Simulation summary

DFT-r2SCAN gives triclinic Cr₂Fe₆CuTe₆ [P1̄] a mean atomic volume of 20.5 A^3/atom.